First-principles data

| Crystal | Symmetry | Case | Theory | Remark | Result |
|---|---|---|---|---|---|
| Co7 Ru5 | P-6m2 | Fe substitutional on Co (site 2 of 4), 14.3% Fe doping | PBEsol | doubtful | density of electronic states g(E) within roughly 0.4 eV on either side of the Fermi level 1.163 states/eV per atom; near-EF spin polarization -14.26 %; total spin magnetic moment of the cell 8.252 μ_B; largest local magnetic moment (spin contribution) 2.413 μ_B |
| MgS | F-43m | neutral Mg vacancy, 54-atom cell, Mg-rich | PBEsol | - | E_form 6.2 eV |
| Ag1 Au1 Cr1 Pd1 | Pmmm | - | r2SCAN | - | crystallographic density Dx 11.89 g/cm³; mean NN distance 2.821 Å; average distance from Au to its 12 nearest neighbors 2.839 Å; average distance from Ag to its 12 nearest neighbors 2.839 Å |
| MnRh2Ga | Fm-3m | (110) surface, 10.6 Å film | LDA | - | density of electronic states g(E) within roughly 0.2 eV on either side of the Fermi level 0.845 states/eV per atom; near-EF spin polarization 47.36 %; largest local magnetic moment (spin contribution) 3.951 μ_B |
| Cu7 Pt4 Rh1 | P-3m1 | - | PBEsol | - | density of electronic states g(E) within roughly 0.4 eV on either side of the Fermi level 0.562 states/eV per atom |
| Nb2 Ru3 Ti1 | P4/mmm | - | rev-vdW-DF2 | - | density of electronic states g(E) within roughly 0.2 eV on either side of the Fermi level 0.984 states/eV per atom |
| Ag9Cu | P4/m | (110) surface, 4.5 Å film | r2SCAN | - | calculated band gap 0.0 eV |
| InGa2AlSb4 | Amm2 | - | r2SCAN | - | cell length a 4.420 Å; cell length b 8.835 Å; lattice constant c 12.51 Å |
| As1 Co1 Nb1 | Pnma | neutral antisite Co on the Nb sublattice, 24-atom supercell, referenced to the pure elements | r2SCAN | - | E_form 1.3 eV |
| Zn4SeTe3 | P3m1 | - | vdW-DF3-opt2 | - | formation energy from the elements -0.4 eV atom⁻¹ |
| In1 Sb1 | P3m1 | As substitutional on In, 1-in-18 replacement | r2SCAN+rVV10 | - | calculated electronic gap between occupied and empty levels 0.043 eV |
| C14 Mg2Lu(10-10) | P6_3/mmc | 10.2 Å thick film | PBEsol | - | specific surface energy 1.0 J/m² |
| WMo2VTe8 | P3m1 | neutral Te vacancy (site 6 of 8), 36-atom cell | r2SCAN | - | total spin magnetic moment of the cell 5 μ_B; largest local magnetic moment (spin contribution) 1.986 μ_B |
| Hf2Ti4SiGeO16 | Immm | - | SevenNet-0 (machine-learned potential) | - | bulk modulus K 203 GPa |
| ordered Cs0.5K0.5InF3 | R3 | - | SevenNet-l3i5 (machine-learned potential) | - | atomic volume 21 Å^3/atom |
| Ni2Zr3Ge4 | C2/m | - | PBEsol | - | density of electronic states g(E) within roughly 0.2 eV on either side of the Fermi level 0.500 states/eV per atom; Voigt–Reuss–Hill shear modulus 58.93 GPa; isotropic Young's modulus in the Voigt–Reuss–Hill (VRH) scheme 156.0 GPa; Poisson's ratio (Voigt–Reuss–Hill average) 0.324; polycrystalline P-wave velocity 5.385 km/s; speed of sound (shear waves, polycrystal) 2.748 km/s |
| ordered Hf1.5Zr0.5CN(0 1 0) | C2/m | 8.1 Å thick film | r2SCAN+SOC | doubtful: it includes the strain energy of another functional's geometry | specific surface energy 3.3 J/m² |
| Cu2 Fe2 La3 Si4 | Immm | neutral missing Fe atom, 33-atom supercell, referenced to the pure elements | HSE06 | doubtful: it includes the strain energy of another functional's geometry | E_form 0.4 eV |
| ordered Zr2ZnIn0.5Ga0.5 | Cmmm | - | r2SCAN | - | density of electronic states g(E) within roughly 0.4 eV on either side of the Fermi level 0.656 states/eV per atom |
| ordered Mg0.5Hg0.25Zn0.25Se | I-42m | Cu substitutional on Mg, 1-in-8 replacement | r2SCAN | - | cell length a 5.926 Å; lattice constant c 11.71 Å; average of the 4 shortest interatomic distances from the doping site 2.427 Å; relative change in volume per atom -1.372 % |
| Al1 Sc1 Zr1 | I4mm | Ta substitutional on Zr, 1-in-9 replacement | r2SCAN+SOC | - | density of electronic states g(E) within roughly 0.4 eV on either side of the Fermi level 0.782 states/eV per atom |
| Fe2 Ga3 | P-3m1 | - | HSE06 | - | density of electronic states g(E) within roughly 0.2 eV on either side of the Fermi level 0.178 states/eV per atom; near-EF spin polarization -2.17 %; largest local magnetic moment (spin contribution) 2.769 μ_B |
| Cs2 F4 V1(0 0 1) | I4/mmm | 7.3 Å thick film | vdW-DF-C09 | not the ground state | magnetization M 0.4 μ_B/atom |
| La1 Mg1 N1 O1 | Pmc2_1 | Al substitutional on Mg, 1-in-8 replacement | LDA | doubtful: it includes the strain energy of another functional's geometry | ΔE_sub -0.5 eV |
| BaAlGeF | P4/nmm | - | HSE06 | doubtful: the run may have ended in a false, metastable or unconverged electronic or spin state | calculated band gap 0.2 eV |
| Ni3 Sc4 Sn1 | C2/m | - | LDA | - | density of electronic states g(E) within roughly 0.4 eV on either side of the Fermi level 0.736 states/eV per atom |
| Ag3AsS4 | I-42m | (100) surface, 5.6 Å film | HSE06 | - | E_vac − E_VBM 6.5 eV |
| C2 Ga1 Ge1 Sc4(11-20) | P-6m2 | 4.9 Å thick film | BEEF-vdW | - | density of electronic states g(E) within roughly 0.2 eV on either side of the Fermi level 0.305 states/eV per atom |
| Fe7 Ir1 | I4/mmm | - | r2SCAN | - | density of electronic states g(E) within roughly 0.4 eV on either side of the Fermi level 0.645 states/eV per atom; near-EF spin polarization -47.91 %; largest local magnetic moment (spin contribution) 2.935 μ_B |
| Ag1 Cu4 | P4/mmm | - | BEEF-vdW | doubtful: it includes the strain energy of another functional's geometry | formation energy from the elements 0.1 eV atom⁻¹ |
| Pd12 Sn3 Ti1 | P4/mmm | Sb substitutional on Sn (site 2 of 2), 1-in-6 replacement | vdW-DF-cx | doubtful: it includes the strain energy of another functional's geometry | ΔE_sub 0.6 eV |
| Mo4 Ta1 W5(1 1 0) | P4/mmm | 6.7 Å thick film | PBEsol | - | density of electronic states g(E) within roughly 0.2 eV on either side of the Fermi level 0.990 states/eV per atom |